Simulation summary

Compound, System, Functional, Remark, Result
Sb_2/α-cristobalite SiO2(101) with 4.9 single Si–OH groups per nm², most stable structure that is 3D or stands on the surface, r2SCAN+rVV10, -, "shortest intracluster Sb–Sb distance 2.48 angstrom; minimum distance to surface H atoms 3.00 angstrom; Q_Bader of the cluster 0.08 e; cluster-projected net spin moment, Hirshfeld scheme 0.0 Bohr magnetons; energy to detach the cluster from the support with its shape held frozen (positive if bound) 0.31 eV"
5-atom Sb cluster on a free-standing MoS2 monolayer with 1/16 of the top-layer S atoms removed, most stable isomer lying flat on the surface, r2SCAN+rVV10, the flat form isn't level, "shortest intracluster Sb–Sb distance 2.68 angstrom; minimum distance to surface S atoms 2.96 angstrom; Q_Bader of the cluster 0.26 e; cluster-projected net spin moment, Hirshfeld scheme 0.7 Bohr magnetons; energy to detach the cluster from the support with its shape held frozen (positive if bound) 1.07 eV"
supported Sb_6 cluster on bare α-Al2O3(0001), most stable isomer lying flat on the surface, r2SCAN+rVV10, the flat form isn't level, "shortest intracluster Sb–Sb distance 2.81 angstrom; minimum distance to surface O atoms 2.17 angstrom; Q_Bader of the cluster 0.04 e; cluster-projected net spin moment, Hirshfeld scheme 0.0 Bohr magnetons; energy to detach the cluster from the support with its shape held frozen (positive if bound) 4.09 eV"
a 4-atom Sb cluster on monolayer h-BN, lowest heaped or upright form, r2SCAN+rVV10, -, "shortest intracluster Sb–Sb distance 2.82 angstrom; minimum distance to surface N atoms 3.63 angstrom; Q_Bader of the cluster 0.04 e; cluster-projected net spin moment, Hirshfeld scheme 0.0 Bohr magnetons; energy to detach the cluster from the support with its shape held frozen (positive if bound) 0.49 eV"
Sb_3 cluster on the clean distorted cubic TaN(100) surface, most stable structure that is 3D or stands on the surface, DFT-PBEsol, "a soft, vacancy-free slab, unlike the real crystal", "shortest intracluster Sb–Sb distance 2.75 angstrom; minimum distance to surface Ta atoms 2.98 angstrom; Q_Bader of the cluster -0.61 e; cluster-projected net spin moment, Hirshfeld scheme 0.0 Bohr magnetons; energy to detach the cluster from the support with its shape held frozen (positive if bound) 3.14 eV"